compound  space group  theory  remark  result
FeLa2LiO6  R-3  DFT-HSE06  -  calculated lowest direct bandgap 2.84 eV
BaGeP2  I-42d  HSE06+D3  -  calculated lowest direct bandgap 1.14 eV; calculated band gap with SOC 1.07 eV; density 4.63 g/cm3; energy above the lowest-energy combination of other phases 60 meV per atom
NaCa(BF4)(SO4)  I-4m2  DFT-HSE06  -  calculated lowest direct bandgap 7.91 eV
MoPdPb2O6  P2_1/m  DFT-HSE06  -  calculated lowest direct bandgap 2.79 eV; calculated band gap with SOC 2.60 eV
CrNiO4  Cmcm  DFT-r2SCAN  -  calculated lowest direct bandgap 1.71 eV
Sr3NaSbO6  R-3c  DFT-HSE06  -  calculated lowest direct bandgap 5.04 eV
BaBAsO5  P3_121  DFT-HSE06  -  calculated lowest direct bandgap 5.82 eV
Ca11Si4O19  Cm  DFT-HSE06  -  calculated lowest direct bandgap 4.85 eV
AlMg3NaTe5  P2_13  DFT-HSE06  -  calculated lowest direct bandgap 2.97 eV
Sm2ZnNiO6  P21/c  DFT-HSE06  4f levels left out  calculated lowest direct bandgap 2.80 eV; calculated band gap with SOC 2.43 eV
Sr4SnO6  R-3c  DFT-r2SCAN  -  calculated lowest direct bandgap 3.76 eV
Si6N7  P6/m  DFT-HSE06  -  calculated lowest direct bandgap 4.07 eV